Simulation summary

With r²SCAN+rVV10//rev-vdW-DF2, we obtain for the reaction HI* → H* + I* on Rh(111) precovered with 7.0 Cl per nm² (1.01 nm² cell) (remark: the same calculation in rev-vdW-DF2 missed its lab check on clean surfaces' barriers; any barrier to entering the layer is left out; the slab's lower magnetic state isn't used) a saddle-point energy with respect to the gaseous reactant of -0.23 eV.

With rev-vdW-DF2, we obtain for the reaction HCOOH* → CHOH* + O* on Ru(10-15) precovered with 1.2 chd per nm² (1.69 nm² cell, chd: 1,3-cyclohexadiene) (remark: this method missed its lab check on clean surfaces' barriers; any barrier to entering the layer is left out) a saddle-point energy with respect to the gaseous reactant of -0.47 eV.

Calculations on the reaction Ti(N(CH3)2)4* → Ti(N(CH3)2)3* + N(CH3)2* on Si-terminated C54-TiSi2(111) precovered with 3.9 N(CH3)2 per nm² (periodic surface cell of 1.82 square nanometres) with RPBE//rev-vdW-DF2 (remark: the search may have missed a lower arrangement of the layer) yield a saddle-point energy with respect to the gaseous reactant of 3.75 eV.

Calculations on the reaction IrCl(CO)3* → IrCl(CO)2* + CO* on Ir(111) precovered with 5.8 NH per nm² (1.03 nm² cell) with optB88-vdW//rev-vdW-DF2 (remark: the same calculation in rev-vdW-DF2 missed its lab check on clean surfaces' barriers; the layer rearranges into a higher form than its reference, and a lower one may exist) yield a saddle-point energy with respect to the gaseous reactant of -2.42 eV and a ΔETS relative to the clean surface (gas-phase reference for both) of 0.79 eV.

With rev-vdW-DF2, we obtain for transfer of an H atom from adsorbed Mo((CH3)3CN)2(N(CH3)2)2 to the Mo(321) surface, giving Mo(CH3C(CH2)(CH3)N)((CH3)3CN)(N(CH3)2)2* + H*, with 7.8 O atoms per nm² already adsorbed (periodic surface cell of 1.67 square nanometres) (remark: this method missed its lab check on clean surfaces' barriers; the layer rearranges into a higher form than its reference, and a lower one may exist) a saddle-point energy with respect to the gaseous reactant of -1.88 eV and a ΔETS relative to the clean surface (gas-phase reference for both) of 2.20 eV.

With rev-vdW-DF2, we obtain for the reaction Si3H8* → SiH3SiH2SiH2* + H* on Co/Si-terminated CoSi(100) precovered with 0.6 iPr-dad per nm² (1.56 nm² cell, iPr-dad: 1,4-diisopropyl-1,4-diazabutadiene) (remark: this method missed its lab check on clean surfaces' barriers) a saddle-point energy with respect to the gaseous reactant of -3.15 eV.

With optB88-vdW//rev-vdW-DF2, we obtain for the reaction CO2* → CO* + O* on Si-terminated Mo3Si(110) precovered with 17.0 O per nm² (1.35 nm² cell) (remark: the same calculation in rev-vdW-DF2 missed its lab check on clean surfaces' barriers; the layer has a lower arrangement that the search missed; the surface itself rearranges; counts from the reactant's rearranged layer; the top may be too high, as its layer is in a higher form than the reactant's; the search may have missed a lower arrangement of the layer; may include a further rebuilding of the surface) a saddle-point energy with respect to the gaseous reactant of 1.26 eV.

Calculations on the reaction Ru(CO)5* → Ru(CO)4* + CO* on Al-terminated RuAl(100) precovered with 6.2 CH3 per nm² (periodic surface cell of 1.61 square nanometres) with RPBE//rev-vdW-DF2 yield a saddle-point energy with respect to the gaseous reactant of 3.09 eV and a ΔETS relative to the clean surface (gas-phase reference for both) of 3.74 eV.

With RPBE//rev-vdW-DF2, we obtain for the elementary step Nb(CH3)3Cl2* → Nb(CH3)3Cl* + Cl* on the Cl-precovered (7.8 per nm²) Si-terminated NbSi2(10-12) surface (periodic surface cell of 1.53 square nanometres) (remark: the layer has a lower arrangement that the search missed; the surface itself rearranges; the layer rearranges into a higher form than its reference, and a lower one may exist) a saddle-point energy with respect to the gaseous reactant of 6.01 eV.